DFT results

compound, symmetry, system, functional, remark, result
free-standing (111) slab of polar orthorhombic (Pca21) HfO2 with 6 cation layers, -, "polar axis c, 1 OH⁻ on the positive face and 1 H⁺ on the negative face, with 2 Al for Hf and 1 O vacancy per 45 Å² cell, dopants in the outermost cation layer at the positive face", r2SCAN+rVV10, not checked against measurements; includes a lasting rearrangement of the host, "mean Δ bond vector, doped vs undoped, cation layer 1 from the positive end of the polarization 0.92 Å; mean Δ bond vector, doped vs undoped, cation layer 2 from the positive end of the polarization 0.13 Å; mean Δ bond vector, doped vs undoped, cation layer 3 from the positive end of the polarization 0.02 Å; mean Δ bond vector, doped vs undoped, cation layer 4 from the positive end of the polarization 0.01 Å; mean Δ bond vector, doped vs undoped, cation layer 5 from the positive end of the polarization 0.00 Å; mean Δ bond vector, doped vs undoped, cation layer 6 from the positive end of the polarization 0.00 Å"
ZrSi2, Cmcm, "Ar trapped at a vacancy of Zr, Ar next to 10 Si", r2SCAN, -, "energy quantum of the softest of the three localised argon vibrations with the host held fixed 30 meV; Ar LVM energy (middle of 3 modes, fixed host) 32 meV; energy of the highest of the three local vibrational modes of Ar in a frozen host lattice 33 meV"